Computed values

the isolated neutral Mg–La diatomic system (lowest state found, E(AB) − E(A) − E(B)) was studied in scalar-relativistic r2SCAN (remark: not checked against measurements), where its E_int at R = 0.25 Å equals 7184.5 eV, its E_int at R = 0.3 Å equals 4776.6 eV, its E_int at R = 0.35 Å equals 3280.5 eV, its E_int at R = 0.4 Å equals 2299.4 eV, its E_int at R = 0.45 Å equals 1658.2 eV and its E_int at R = 0.5 Å equals 1232.0 eV.

An unsupported (111) film with a thickness of 0.46 nm, made of Mo (Im3̄m) (number of atomic layers N = 5) was studied in PBEsol + non-self-consistent spin-orbit coupling on rescaled r2SCAN geometries, where its density of states at the Fermi level equals 0.716 states/(eV atom).

the aqueous cleavage of the Ge-O bond of Ge(OH)3-OSiH3 (a cluster model of SiGe's oxide) by water (helped by NH3) (3 extra explicit H2O, [etchant] = 1 M, associative pathway) was studied in LC-ωPBE-D3(BJ)/SMD//B3LYP-D4 (remark: this method missed its lab check), where its G(reactant complex) − G(separated reactants) at 25 °C equals 26.2 kJ/mol, its G(TS1) − G(separated reactants) for Ge–O bond formation with H transfer at 25 °C equals 33.2 kJ/mol, its ΔG(separated reactants → intermediate adduct) at 25 °C equals 12.4 kJ/mol, its Gibbs energy at 25 °C of the second transition state, where the germanium–oxygen bond breaks, referenced to infinitely separated reactants equals 42.5 kJ/mol and its G_rel of the product complex (25 °C, reference: infinitely separated reactants) equals 19.2 kJ/mol.

The reaction nPrCOOH → C4H7O2* + H* (by O-H scission; nPrCOOH = butanoic acid) on amorphous HfO2 with 6.7 OH per nm² (1.19 nm² cell) was studied in optB88-vdW//r2SCAN+rVV10 (remark: not checked against measurements; one patch of a glass that a learned potential made; other bonds change too), where its reaction energy to the adsorbed products, relative to the separated reactants equals -1.63 eV.

Within scalar-relativistic r2SCAN, an isolated pair of neutral Zn and Sb atoms (lowest electronic state found, classical scattering by the repulsive part of the potential, Sb striking Zn at rest, by laboratory energy) (remark: not checked against measurements) is found to have a nuclear stopping cross section per target atom at a projectile energy of 286 eV of 576 eV Å², a nuclear stopping cross section per target atom at a projectile energy of 859 eV of 1110 eV Å², a nuclear stopping cross section per target atom at a projectile energy of 2862 eV of 2060 eV Å² and a nuclear stopping cross section per target atom at a projectile energy of 8587 eV of 3250 eV Å².

Lu-substituted wurtzite AlN (16.7% cation-site substitution) (film orientation (0001), -1% biaxial strain, Al₄₀Lu₈N₄₈ simulation cell, one quasi-random structure) was studied in r2SCAN+rVV10 (remark: not checked against measurements), where its ε_11^S (static, ⊥ c) equals 8.47 and its clamped static relative permittivity along the c axis equals 10.34.

Within HSE06, an Y monovacancy (V_Y) in bixbyite Y₂O₃ (charge +2, spin 3/2, on the Y site with 6 O at a mean 2.28 Å, about C2 symmetry, nucleus: Y with 6 O at 2.20 to 2.40 Å, 2.4 Å from the atom with the most spin, mean of 2 alike) (remark: the state is in doubt; the ground state is unsure; the isotropic part lacks core polarization) is found to have an isotropic HFCC of ⁸⁹Y of 1.18 MHz and an axial component b of the ⁸⁹Y hyperfine tensor (where A∥ = a + 2b) of -0.21 MHz.

Within HSE06 on r2SCAN geometries, an O atom (bonded to 1 In, 1 Ga and 1 Zn; 2.52 Å from the defect) at an O vacancy (charge 0; the missing O was bonded to 2 In, 1 Ga and 1 Zn; nearest metals In at 1.7 Å, Zn at 1.9 Å, In at 2.5 Å, Ga at 2.6 Å and Zn at 3.5 Å) in amorphous In-Ga-Zn-O (In:Ga:Zn = 4:2:3) (remark: such values missed their lab check; a learned potential made the glass; it may ionize in a larger cell) is found to have a ¹⁷O QCC (C_Q) of 3.63 MHz.

the isolated neutral Li–Pt diatomic system (lowest state found, E(AB) − E(A) − E(B)) was studied in scalar-relativistic Hartree-Fock (remark: not checked against measurements; lacks spin-orbit coupling, which matters here), where its E_int at R = 0.7 Å equals 125.9 eV, its E_int at R = 0.8 Å equals 76.24 eV, its E_int at R = 0.9 Å equals 46.79 eV, its E_int at R = 1 Å equals 29.06 eV, its E_int at R = 1.1 Å equals 18.31 eV and its E_int at R = 1.2 Å equals 11.75 eV.

N occupying the oxygen site in amorphous 3:1:2 In-Ga-Zn oxide (in place of an O atom that had three In nearest neighbors at 2.07, 2.13 and 2.15 Å) was studied in HSE06 (relaxed in HSE06) (remark: a learned potential made the glass; not checked against measurements, and a related check on crystals missed; one site in one model), where its charge-state transition level (0/-1) under the CBM equals -0.34 eV and its charge-state transition level (0/-1) referenced to the VBM equals 2.73 eV.

Within HSE06-D3(BJ)//r2SCAN+rVV10, the reaction Ru(tmm)(CO)3 → Ru(tmm)(CO)2* + CO (Ru(tmm)(CO)3 = tricarbonyl(trimethylenemethane)ruthenium) on (101) surface of α-cristobalite SiO₂ with 4.9 Si–H bonds per nm² (A = 1.63 nm² per cell) (remark: r2SCAN+rVV10 missed its lab check on barriers; a higher saddle may lie on the way) is found to have an activation energy from the adsorbed state of 1.88 eV and an E_TS relative to the separated reactants of 1.38 eV.

Within r2SCAN+rVV10, the reaction BCl* → B* + Cl* (decomposition of an adsorbed fragment; the group's Cl moves to a surface Ge atom that is three or more bonds from its site) bridging neighbouring atoms of two dimers in one row (Ge and Ge) on otherwise bare Si(001)-2×1 with a single-atomic-layer Ge termination (A = 2.36 nm² per surface cell) (remark: the surface rearranged as it relaxed) is found to have a d(Cl–Ge) at the TS (bond formed) of 2.41 Å, a TS bond length of the B–Cl bond that is cleaved of 2.62 Å and a lower bound on ν‡ (imaginary mode, absolute value) of 166 1/cm.

one Ru atom on free-standing monolayer GaSe with one Se vacancy in the upper face (at its deepest site) was studied in r2SCAN+rVV10, where its vertical displacement from the sheet midplane, upward positive equals 0.10 Å, its QTAIM charge of Ru equals -0.70 e, its Ru magnetic moment (Hirshfeld) equals 0.00 μ_B, its total spin magnetic moment equals 0 μ_B, its shortest Ru–Ga distance d_min equals 2.38 Å and its shortest Ru–Se distance d_min equals 2.64 Å.

Within scalar-relativistic MP2, an isolated pair of neutral N and Pb atoms (lowest electronic state found, relative to the separate atoms) (remark: not checked against measurements; lacks spin-orbit coupling, which matters here) is found to have an E_int at R = 1.4 Å of 7.309 eV, an E_int at R = 1.5 Å of 3.026 eV, an E_int at R = 1.6 Å of 0.575 eV and an E_int at R = 1.8 Å of -1.113 eV.

Within r2SCAN, a Ga atom (bonded to 4 O; to 5 O without the defect; 2.28 Å from the defect) at an O vacancy (charge +2; the missing O was bonded to 3 Ga; nearest metals Ga at 1.8 Å, Ga at 2.1 Å, Ga at 2.3 Å, In at 2.8 Å and Ga at 3.3 Å) in amorphous In-Ga-Zn oxide (In:Ga:Zn = 1:4:1) (remark: such values missed their lab check; a learned potential made the glass; includes a lasting rearrangement of the glass) is found to have a ⁷¹Ga quadrupole coupling constant (C_Q) of 17.7 MHz and a quadrupolar asymmetry of 0.64.

I-atom loss on electron ionization of gaseous AlFI₂ (products: AlFI⁺ + I + 2 e⁻) was studied in r2SCAN-D4//ωB97X-D3(BJ) (remark: not checked against measurements), where its reaction threshold energy from thermochemistry at 0 K equals 11.22 eV.